Calculated properties

At the r²SCAN level, Ti2V2C3 in R3m, #160 shows a mean atomic volume of 10.6 Å³ per atom.
At the r²SCAN level, Mn4FeRu3Ni4In4 in P-43m, #215 shows a mean atomic volume of 14.4 Å³ per atom.
According to GGA-PBEsol, γ-titanium monoaluminide (-0.5% strain applied along the [001] axis) has a mean atomic volume of 15.8 Å³ per atom.
At the HSE06 level, Cs5AgAs2 in R-3m shows a mean atomic volume of 41.5 Å³ per atom.
According to r2SCAN+rVV10, CuAsTe in Pbcn has a mean atomic volume of 24.4 Å³ per atom.
According to r²SCAN, Ta5Mo in Cmmm, #65 (at 4 GPa) has a mean atomic volume of 17.3 Å³ per atom.
According to r²SCAN, Co2Pd2Fe in I4mm, #107 (remark: doubtful: it relaxed to a cell whose proportions differ from the given one's by over 8%) has a mean atomic volume of 12.9 Å³ per atom.
At the TM level, Zr4CN in Cmmm, #65 shows a mean atomic volume of 16.5 Å³ per atom.